Computed values

Q: What does r²SCAN give for an O atom (bonded to 2 In and 2 Zn; 2.62 Å from the defect) at an O vacancy holding one H (charge -1; as H on metal; the missing O was bonded to 2 In and 2 Zn; nearest metals In at 1.7 Å, Zn at 1.9 Å, In at 2.1 Å, Zn at 2.4 Å and Ga at 3.4 Å) in a-InGaZnO₄ cooled at a rate of 3 × 10¹² K/s (remark: not checked against measurements; a learned potential made the glass; it may ionize in a larger cell; metals trap two of the electrons, and in HSE06 such forms are almost never as stable as charge +1; without the cell's charged background, about 0.2 eV higher per unit of positive charge; with the core hole its sign may differ)?
A: The initial-state O 1s binding-energy shift (relative to its element's mean in the defect-free film) is 0.18 eV and the initial-state O 1s binding-energy shift (relative to the same atom without the defect) is 0.10 eV.

Q: What does r²SCAN+rVV10//rev-vdW-DF2 give for the decomposition Al(CH₃)₂Cl₂* → Al(CH₃)Cl₂* + CH₃* on θ-CuAl₂(101) with Al/Cu termination (remark: the same calculation in rev-vdW-DF2 missed its lab check; DFT didn't follow the whole path)?
A: The activation barrier from the adsorbed reactant is 0.62 eV.

Q: What does HSE06 give for a Ga vacancy near the interface of pseudomorphic Al0.5Ga0.5N on GaN(0001) (6.2 Å into the GaN from interface 1, the Ga face, (0001), of GaN against Al0.5Ga0.5N, at a site bonded to 4 N) (remark: one site in one model; a metastable level; the defect moves or rebonds away from this site; this method missed its lab check)?
A: The transition level above valence band of GaN (+3/+2) is 0.93 eV, the transition level below conduction band of GaN (+3/+2) is 2.29 eV, the transition level above valence band of Al0.5Ga0.5N (+3/+2) is 1.40 eV and the transition level below conduction band of Al0.5Ga0.5N (+3/+2) is 2.75 eV.

Task: estimate the result of a mean-field microkinetic model on RPBE//rev-vdW-DF2 (worse than guessing on published processes) for the Ir(CH₂CHCH₂)(CO)₃/H₂ thermal ALD process for Ir on Ir(111) (doses: 10 Pa for 2 s then 100 Pa for 10 s, with 5 s purges) (remark: this model missed its lab check; the model has no sink for the precursor's carbon, so any that stays limits growth; no growth of Ir; that may be false, as this functional puts deposition too far uphill).
Answer: net Ir growth per cycle (100 °C) 0.00 atoms/nm²

Task: estimate the r²SCAN with a full core hole result for an O atom (neighbours Ga at 1.83 Å (which has 4 O), Ga at 1.93 Å (4 O), Ga at 2.11 Å (5 O); 1.51 Å from the defect) at an O vacancy (charge +2; the missing O was bonded to 3 Ga; nearest metals Ga at 1.9 Å, Ga at 1.9 Å, Ga at 2.1 Å, Ga at 3.2 Å and Zn at 3.5 Å) in amorphous gallium-zinc oxide (2:1 Ga:Zn) (convolved with a 1 eV broadening function, energies calibrated on the observed peak of ZnO) (remark: not checked against measurements; a learned potential made the glass; includes a lasting rearrangement of the glass).
Answer: peak cross-section of the O K-edge absorption (1st of 2 peaks) 1.59 Mb and peak cross-section of the O K-edge absorption (2nd of 2 peaks) 0.71 Mb

Task: estimate the binary-encounter-Bethe (BEB) theory on G0W0 levels//ωB97X-D3(BJ) result for gaseous B(SiCl3)Cl2 (name: dichloro(trichlorosilyl)borane) (remark: not checked against measurements).
Answer: total electron-impact ionization cross section at 12 eV 0.119 Å², total electron-impact ionization cross section at 15 eV 2.31 Å², total electron-impact ionization cross section at 20 eV 7.53 Å², total electron-impact ionization cross section at 30 eV 14.6 Å², total electron-impact ionization cross section at 50 eV 20.0 Å² and total electron-impact ionization cross section at 70 eV 20.9 Å²

Q: What does r²SCAN on r²SCAN+rVV10 geometries give for reacted HfCl4 (split into Cl3Hf (on Hf and O) and Cl (on Hf)) on bare amorphous HfO2 (coverage 0.84 per nm²) (remark: one small patch, and a learned potential made the glass; other products may be lower)?
A: The shift of the vacuum level by the adsorbate (relative to the adsorbate-free surface) is 0.93 eV.

Task: estimate the HSE06 ΔSCF on r²SCAN geometries result for a Zn atom (with a share of the trapped electrons; neighbours O at 1.97, 2.06 and 2.23 Å; nearest metal Ga at 2.57 Å; 3.48 Å from the defect) at an O vacancy holding one H (charge -1; as H on metal; the missing O was bonded to 1 Ga and 3 Zn; nearest metals Zn at 1.8 Å, Zn at 1.9 Å, Ga at 2.3 Å, Zn at 2.4 Å and Zn at 3.3 Å) in amorphous gallium-zinc oxide (1:2 Ga:Zn) (remark: not checked against measurements; a learned potential made the glass; metals trap two of the electrons, and in HSE06 such forms are almost never as stable as charge +1; includes a lasting rearrangement of the glass; without the cell's charged background, about 0.2 eV higher per unit of positive charge).
Answer: core-level Zn 2p binding-energy shift (relative to its element's mean in the defect-free film) 0.15 eV

Q: What does harmonic transition-state theory on r²SCAN+rVV10//rev-vdW-DF2 give for H₂(ads) → 2 H(ads) on Si-terminated tetragonal WSi₂(112), O precoverage 12.1 nm⁻² (surface cell area 1.24 nm²) (remark: the same calculation in rev-vdW-DF2 missed its lab check on clean surfaces' barriers; the surface itself rearranges; the layer rearranges into a higher form than its reference, and a lower one may exist; the barrier may be too high, as the path starts above the reactants' lowest state; may include a further rebuilding of the surface; the products may have a lower form, or attract)?
A: The log10 of the backward rate constant in s⁻¹ (300 °C, per site at unit coverages) is 1.5.

Task: estimate the RPBE//rev-vdW-DF2 result for CHOH adsorbed on the Mo(321) surface precovered with 1.2 × 10^14 C₆H₆/cm² (surface cell area 1.67 nm²) (remark: the same calculation in rev-vdW-DF2 missed its lab check on clean surfaces).
Answer: formation energy (against CH4(g), H2O(g) and H2(g)) 1.62 eV

Q: What does GGA-PBEsol give for the band of the scissor of NH2 bonded to Si (the higher in wavenumber of 2 such; one mode per cell) at the reacting site after the step Ru(chd)(CO)3 → Ru(chd)(CO)2* + CO (chd = 1,3-cyclohexadiene) on (0001)-oriented β-Si₃N₄ with 6.0 NH₂ and 6.0 NH surface species per nm² (cell area 1.5 nm²) (remark: such values missed their lab check in r2SCAN+rVV10; the product may have lower forms)?
A: The harmonic wavenumber is 1503 cm-1.

Q: What does r²SCAN+rVV10 give for a Ta atom (in C8H24N4Ta; bonded to 4 N, and to F of the surface) of reacted Ta(NMe2)5 (split into C8H24FN4Ta (with F from the slab, with no bond to the surface) and C2H6N (on Si)) on F-terminated Si(100)-(2×1) (one F per dimer atom) (adsorption density 0.85 nm⁻²) (remark: other products may be lower)?
A: The shortest bond length Ta-N is 1.97 Å, the longest bond length Ta-N is 2.04 Å, the bond length Ta-F (to the surface) is 1.95 Å and the height above the adsorbate-free surface's top heavy atom is 2.7 Å.

Task: estimate the r²SCAN on HSE06 geometries result for Be on Si's site next to P on Si's site in 4H-SiC (space group P63mc) (4H polytype, charge 0, spin 1/2, on the hexagonal site of Si and the quasi-cubic site of Si, about C1 symmetry, nucleus: Si with 4 C at 1.86 to 1.90 Å, 1.86 Å from the atom with the most spin, the 3rd highest in isotropic coupling's size of 3 such) (remark: the isotropic part lacks core polarization).
Answer: isotropic ²⁹Si hyperfine coupling a 24.1 MHz and axial ²⁹Si hyperfine coupling b (A∥ = a + 2b) 0.44 MHz

Q: What does PBEsol on HSE06 geometries give for Al on Zr's site next to interstitial H in HfZrO4 (space group Pc) (polar orthorhombic phase, Hf and Zr in alternate (001) planes, charge -1, spin 1/2, about C1 symmetry, nucleus: Zr with 7 O at 2.09 to 2.48 Å, with the most spin) (remark: hardly checked against measurements for such a metal; this charge is never the stable one; the orbital term is left out, and may be large; the isotropic part lacks core polarization)?
A: The axial ⁹¹Zr hyperfine coupling b (A∥ = a + 2b) is -11.4 MHz.

Q: What does PBE0-D3(BJ)/SMD//B3LYP-D4 give for the splitting of SiH₃-GeH₃ (model cluster for SiGe) at its Si–Ge bond by the HF₂⁻ anion together with the NH₄⁺ cation in aqueous medium (associative reaction path, 1 M etchant as a preformed complex, 3 added explicit waters) (remark: this method missed its lab check; rough, as its top isn't a saddle; ωB97M-V's barriers for Ge and SiGe are far above those from measured etch rates)?
A: The Gibbs energy barrier at 25 °C (largest rise from the reactants or any minimum reached first) is 88.6 kJ/mol and the log10 of the Eyring rate per bond in s⁻¹ (25 °C, 1 mol/L of preassociated etchant) is -2.7.

Q: What does GGA-PBEsol give for the Mo monomer at an A step (square microfacet) on Au(111) (remark: the same calculation in r2SCAN+rVV10 missed its lab check on barriers; the adatom is metastable, as it's lower once it enters or rearranges the surface)?
A: The hopping barrier on the upper terrace is 0.104 eV, the hopping barrier along the step's foot is 0.645 eV, the barrier for descending the step by a hop, from its upper edge is 0.553 eV, the Ehrlich-Schwoebel barrier by a hop (descent saddle less terrace saddle) is 0.388 eV, the barrier for descending the step by exchange, from its upper edge is 0.006 eV and the Ehrlich-Schwoebel barrier by exchange (descent saddle less terrace saddle) is -0.160 eV.